LAK on r²SCAN geometries run on amorphous InGaZnO4 of low density (5.24 g/cm³), O atom (bonded to 1 Ga and 2 Zn; 3.12 Å from the defect) at an O vacancy holding one H (charge -1; as H on metal; the missing O was bonded to 1 In and 2 Zn; nearest metals Zn at 1.9 Å, In at 2.4 Å, Zn at 2.8 Å, Ga at 3.2 Å and Ga at 3.4 Å) (remark: such values missed their lab check; a learned potential made the glass; metals trap two of the electrons, and in HSE06 such forms are almost never as stable as charge +1) finished: quadrupole coupling C_Q of ¹⁷O = 4.97 MHz